Calculated properties

At the DFT (r2SCAN) level, interstitial carbon near the interface between amorphous SiO₂ and the underlying amorphous InGaZnO₄ (1.4 Å into the amorphous InGaZnO4 from interface 2, bonded to 1 Ga + 2 O at charge +2, bonded to 2 O + 1 Zn at charge 0, Fermi level at the VBM of amorphous InGaZnO4, against graphite) (remark: one site in one model; not converged with the cell's size; not checked against measurements) shows a defect formation energy in charge state +2 of -0.77 eV.
According to HISS, a C vacancy near the interface of SiO2 on 4H-SiC(11-20) (2.3 Å into the 4H-SiC from interface 1, at a site bonded to 4 Si, Fermi level at the VBM of 4H-SiC, against graphite) (remark: one site in one model; the carrier is trapped on other atoms nearby; involves a charge that breaks a bond of the interface's own; not checked against measurements) has a defect formation energy in charge state +1 of 1.66 eV and a defect formation energy in charge state 0 of 3.36 eV.
According to DD-PBE0, the O-site Cl dopant in amorphous InGaZnO (In/Ga/Zn = 3/2/1) (O site, originally CN = 4 with r(O–Ga) = 1.88, 1.89 Å and r(O–In) = 2.25, 2.29 Å, EC − EF = 0, w.r.t. ½Cl₂ and ½O₂) (remark: a learned potential made the glass; not checked against measurements; one site in one model; includes a lasting rearrangement of the glass) has a formation energy in charge state +1 of 2.51 eV.
At the r²SCAN+rVV10//rev-vdW-DF2 level, Al(CH₃)₃Cl(ads) on Ni(111) (remark: the same calculation in rev-vdW-DF2 missed its lab check; a bond is so stretched that an adsorbate may be little more than its pieces) shows a formation energy w.r.t. Al(s) + CH₄(g) + HCl(g) + H₂(g) of -1.18 eV.
According to RPBE//rev-vdW-DF2, CoH adsorbed on the Co/Si termination of CoSi₂(110) (remark: the same calculation in rev-vdW-DF2 missed its lab check) has a formation energy from bulk Co and gaseous H₂ of -1.25 eV.
At the hybrid DFT (HSE06) level, an O vacancy in amorphous InGaZnO4 of low density (4.75 g/cm³) (mean over 5 sites with 1 In + 1 Ga + 1 Zn around the O site, Fermi level at the conduction band minimum, against ½O2) (remark: a learned potential made the glass; not checked against measurements) shows a formation energy in charge state +2 of 3.98 eV.
According to hybrid DFT (HSE06), self-trapped holes (a peroxide at charge +2) in amorphous Ga-Zn oxide (Ga:Zn = 1:1) (on atoms within a few Å of an O site at the top of the valence band, originally bonded to Ga at 1.85 Å, Zn at 1.92 Å, Zn at 2.04 Å, Fermi level at the conduction band minimum, against the perfect film) (remark: a learned potential made the glass; not checked against measurements, and a related check on crystals missed; one site in one model) has a formation energy in charge state +2 of 4.14 eV.
At the DFT (r2SCAN) level, Si at the Ga site near the Si₃N₄-on-GaN polar-face interfaces (1.5 Å into the GaN from interface 2, the N face, (000-1), of GaN against Si3N4, at a site bonded to 4 N, Fermi level at the VBM of GaN, against Si and α-Ga) (remark: one site in one model; not checked against measurements) shows a defect formation energy in charge state +1 of -3.04 eV.